r²SCAN+U and HSE06 predicts that Mg2MnTaO6 [P1, no. 1] has a maximum longitudinal piezoelectric coefficient e_33* of 1.26 C m⁻², a maximum longitudinal piezoelectric strain coefficient of 6.0 pC/N, a maximum shear piezoelectric coefficient d of 9.2 pC/N, a magnitude of the hydrostatic piezoelectric coefficient d_h of 1.0 pC/N, a max. longitudinal piezo voltage constant g of 32.4 mV m/N and a highest thickness coupling coefficient k_t² of 2.7 %.
r²SCAN+rVV10 and r²SCAN predicts that CuAlGeTe4 [I-4, no. 82] has a maximum longitudinal piezoelectric coefficient e_33* of 0.16 C m⁻², a maximum longitudinal piezoelectric strain coefficient of 3.2 pC/N, a maximum shear piezoelectric coefficient d of 8.1 pC/N, a magnitude of the hydrostatic piezoelectric coefficient d_h of 0.0 pC/N, a max. longitudinal piezo voltage constant g of 25.6 mV m/N and a highest thickness coupling coefficient k_t² of 0.3 %.
r2SCAN predicts that HfSnO4 [I4_1md, no. 109] has a maximum longitudinal piezoelectric coefficient e_33* of 0.14 C m⁻², a maximum longitudinal piezoelectric strain coefficient of 0.4 pC/N, a maximum shear piezoelectric coefficient d of 0.7 pC/N, a magnitude of the hydrostatic piezoelectric coefficient d_h of 0.1 pC/N, a max. longitudinal piezo voltage constant g of 3.2 mV m/N and a highest thickness coupling coefficient k_t² of 0.0 %.
r2SCAN gives MgCdGe2P4 [I-4, no. 82] a maximum longitudinal piezoelectric coefficient e_33* of 0.12 C m⁻², a maximum longitudinal piezoelectric strain coefficient of 1.3 pC/N, a maximum shear piezoelectric coefficient d of 2.5 pC/N, a magnitude of the hydrostatic piezoelectric coefficient d_h of 0.0 pC/N, a max. longitudinal piezo voltage constant g of 12.4 mV m/N and a highest thickness coupling coefficient k_t² of 0.1 %.